Simulation summary

crystal; space group; case; method; remark; result
bixbyite In2O3; Ia-3; Bi on In's site, charge 0, on the In site with 6 O at 2.13 to 2.23 Å, atom: Bi with 6 O at 2.25 to 2.36 Å, part of the defect; PBEsol ΔSCF on r²SCAN geometries; "such values missed their lab check, which had only other elements; the frozen core may make Bi's shifts too large; less sure, as charge may have moved towards the hole"; Bi 4f core-level shift with respect to Bi_In in the +2 charge state -1.56 eV
diamond cubic Si; Fd-3m; Bi on Si's site next to interstitial Cl, charge 0, atom: Bi with 9 Si at 2.61 to 3.36 Å and 1 Cl at 2.71 Å, part of the defect; PBEsol ΔSCF on r²SCAN geometries; "such values missed their lab check, which had only other elements; one k-point can split like atoms by about 0.3 eV; the frozen core may make Bi's shifts too large"; Bi 4f core-level shift with respect to Bi_Si in the +1 charge state -0.83 eV
alpha-Al2O3; R-3c; substitutional Bi on the Al site, charge 0, atom: Bi with 6 O at 2.14 to 2.34 Å, part of the defect; PBEsol ΔSCF on r²SCAN geometries; "such values missed their lab check, which had only other elements; the frozen core may make Bi's shifts too large"; Bi 4f core-level shift with respect to Bi_Al in the +2 charge state -2.27 eV